crystal, space group, case, theory, remark, result, measured
rhombohedral Al4Hf2ZrC6, R3m, "substitutional silicon impurity at the carbon site (site 2 of 6), 1 in 24", r²SCAN, -, DOS within ~0.4 eV of EF 0.123 states/eV per atom, -
trigonal TaPt3S4Se4, P3m1, "neutral vacant platinum site (site 1 of 3), 36-atom cell", r2SCAN+D3(BJ), -, "avg. 1NN radial relaxation around the defect (+ outward, − inward) 0.106 Å; largest host-atom relaxation distance 0.328 Å", -
tetragonal Nb6WRh, I4/mmm, "(100) surface plane, 6.8 Å film", HSE12, -, theoretical energy gap 0.00 eV, -
monoclinic Ca3Ga4Si2, C2/m, -, PET-MAD-S 1.6 (machine-learned potential), -, shear modulus (VRH average) 43.60 GPa; VRH Young's modulus 105.0 GPa; νH 0.204; polycrystalline P-wave velocity 5.515 km/s; transverse elastic wave velocity in the polycrystal 3.365 km/s; Debye temperature ΘD from the average sound velocity 396.0 K, -
orthorhombic CaIn2SnBi2, Pmc21, "(110) surface plane, 8.6 Å film", optB88-vdW, doubtful: it includes the strain energy of another functional's geometry, surface energy σ 0.42 J m-2, -
orthorhombic Ag3TaSe2Te2, Cmm2, "neutral vacant silver site (site 1 of 2), 32-atom cell", HSE, -, theoretical maximum gap around the Fermi energy 1.976 eV; theoretical gap between the highest occupied and lowest unoccupied levels 0.000 eV, -
rhombohedral BaSrIrGa, R3m, "(11-20) surface plane, 8.7 Å film", MS1, -, DOS within ~0.2 eV of EF 0.716 states/eV per atom, -
tetragonal Mg2Si, P4/nmm, "(100) surface plane, 4.1 Å film", GGA-PBEsol, -, theoretical energy gap 0.00 eV, "bulk Mg2Si (antifluorite, Fm-3m): band gap 0.77 eV (0 K)"